First-principles data

crystal; space group; case; functional; remark; formation energy E_f [eV]
YAsTe; P4/nmm, no. 129; neutral vacancy on the tellurium sublattice (V_Te), 48-atom cell, chemical potentials of the pure elements; r2SCAN; -; 1.06
Ca2Ir4Ga3Al intermetallic; P-4m2, no. 115; neutral vacancy on the gallium sublattice (V_Ga) (4-fold site), 30-atom cell, chemical potentials of the pure elements; optB88-vdW; doubtful: it includes the strain energy of another functional's geometry; 1.49
Ti5Al11 intermetallic; P4mm, no. 99; neutral vacancy on the titanium sublattice (V_Ti) (site 4 of 5), Ti-rich limit, 32-atom supercell; TM; doubtful: it includes the strain energy of another functional's geometry; 2.23
BeHgS2; R3m; neutral Hg interstitial, 28-atom cell, from the pure elements; PBEsol; -; 2.36
barium platinum zinc silicide Ba2Pt3ZnSi4; P-4m2, no. 115; neutral boron at an interstitial site (B_i), 30-atom cell, chemical potentials of the pure elements; r2SCAN; -; 1.03
Ba2CuGeSi2; Fmmm, no. 69; neutral vacancy on the germanium sublattice (V_Ge), 24-atom cell, chemical potentials of the pure elements; PBEsol; -; 2.30
ordered Sc3Ga0.25Al0.75; P4/mmm, no. 123; neutral vacancy on the aluminum sublattice (V_Al) (site 2 of 2), 32-atom cell, chemical potentials of the pure elements; optPBE-vdW; doubtful: it includes the strain energy of another functional's geometry; 3.52
Sr2ScSbO6; C2/m; neutral O vacancy (4-fold site), 30-atom cell, from the pure elements; r2SCAN+rVV10; -; 4.66
manganese gold germanide MnAu14Ge; Amm2, no. 38; neutral antisite manganese on the gold sublattice (Mn_Au) (site 6 of 7), 32-atom cell, chemical potentials of the pure elements; PET-OMat-S (machine-learned potential); -; -0.46
IrBiO4; P-1, No. 2; neutral iridium on the bismuth site, 36-atom cell, chemical potentials of the pure elements; optPBE-vdW; doubtful: it includes the strain energy of another functional's geometry; 2.87
K3HfTa2O9; P-3m1; neutral C interstitial, 45-atom cell, from the pure elements; PET-OMAD-S (machine-learned potential); -; -0.14
copper gallium telluride CuGa5Te8; P-42m, no. 111; neutral vacancy on the tellurium sublattice (V_Te) (next to 3 Ga), 28-atom cell, chemical potentials of the pure elements; r2SCAN; -; 2.58
lithium silver chloride LiAgCl2; I-42d, no. 122; neutral vacancy on the lithium sublattice (V_Li), 32-atom cell, chemical potentials of the pure elements; SevenNet-0 (machine-learned potential); -; 3.52
T2-Ta5B2Si; I4/mcm, no. 140; neutral boron self-interstitial (B_i), 32-atom cell, chemical potentials of the pure elements; SCAN+rVV10; doubtful: it includes the strain energy of another functional's geometry; 1.82
AuCuIn2Sn4 intermetallic; P3m1, no. 156; neutral antisite copper on the tin sublattice (Cu_Sn) (next to 3 Au and 3 In), 32-atom cell, chemical potentials of the pure elements; optB86b-vdW; doubtful: it includes the strain energy of another functional's geometry; 0.41
ordered In0.4Al0.6N; I-4m2, no. 119; neutral vacancy on the nitrogen sublattice (V_N) (site 3 of 3), 50-atom cell, chemical potentials of the pure elements; LDA; doubtful: it includes the strain energy of another functional's geometry; 3.43
strontium zinc silicide SrZn4Si3; P4/mmm, no. 123; neutral vacancy on the zinc sublattice (V_Zn), 32-atom cell, chemical potentials of the pure elements; BEEF-vdW; doubtful: it includes the strain energy of another functional's geometry; 0.45
ZrAuZn2; F-43m; neutral Zn vacancy (next to 4 Zn and 4 Zr), 32-atom cell, from the pure elements; SevenNet-l3i5 (machine-learned potential); -; -0.28
CaYAu2Ga4 intermetallic; Amm2, no. 38; neutral vacancy on the gallium sublattice (V_Ga) (site 1 of 2), 32-atom cell, chemical potentials of the pure elements; r2SCAN; -; 1.29
palladium copper arsenide Pd2CuAs; Fm-3m, no. 225; neutral antisite palladium on the arsenic sublattice (Pd_As), 32-atom cell, chemical potentials of the pure elements; PBEsol; doubtful; 0.16
magnesium cadmium mercury telluride Mg2CdHg4Te7; Cm, no. 8; neutral tellurium self-interstitial (Te_i), 42-atom cell, chemical potentials of the pure elements; WC; doubtful: it includes the strain energy of another functional's geometry; 1.11
titanium tantalum aluminum nitride Ti3TaAl2N2; P3m1, no. 156; neutral vacancy on the aluminum sublattice (V_Al) (next to 6 Al and 6 Ti), 32-atom cell, chemical potentials of the pure elements; HSE06; doubtful: it includes the strain energy of another functional's geometry; 3.45
Ga2Al5As2Sb5; R3m, no. 160; neutral antisite gallium on the antimony sublattice (Ga_Sb) (site 5 of 5), 42-atom cell, chemical potentials of the pure elements; HSE06; doubtful: it includes the strain energy of another functional's geometry; 2.00
calcium iridium oxide Ca2IrO4; Cmmm, no. 65; neutral calcium self-interstitial (Ca_i), 28-atom cell, chemical potentials of the pure elements; MACE-MPA-0 (machine-learned potential); -; -3.22
Pb2SSe; P4/nmm; neutral Se-on-Pb antisite (next to 5 S and 1 Se), 32-atom cell, from the pure elements; rMS-RPBEl; doubtful: it includes the strain energy of another functional's geometry; 2.84
MgCd3S3Se; P3m1, no. 156; neutral vacancy on the cadmium sublattice (V_Cd) (site 3 of 3), 32-atom cell, chemical potentials of the pure elements; HSE06; doubtful: it includes the strain energy of another functional's geometry; 4.43
In3Ga3PAs5; Pm, no. 6; neutral antisite indium on the gallium sublattice (In_Ga) (site 2 of 3), 24-atom cell, chemical potentials of the pure elements; r2SCAN; -; 0.21
InAu2Sb; Pm; neutral In-on-Au antisite (next to 2 Au, 2 In and 4 Sb), 32-atom cell, from the pure elements; PBEsol; -; 0.29
Li6PO5Br; F-43m; neutral O interstitial, 52-atom cell, from the pure elements; PBEsol; doubtful: the run may have ended in a false, metastable or unconverged electronic or spin state; 4.49
Sc2Mn2CSi2; I4/mmm, no. 139; neutral vacancy on the carbon sublattice (V_C), 35-atom cell, chemical potentials of the pure elements; r2SCAN; doubtful; -0.58
CdZn7S7Se; Pm, no. 6; neutral sulfur self-interstitial (S_i), 32-atom cell, chemical potentials of the pure elements; r2SCAN+D3(BJ)-ATM; -; 1.93
molybdenum trioxide; Pnna, no. 52; neutral vacancy on the oxygen sublattice (V_O) (next to 1 Mo), O-rich limit, 32-atom supercell; HSE06; doubtful: it includes the strain energy of another functional's geometry; 3.77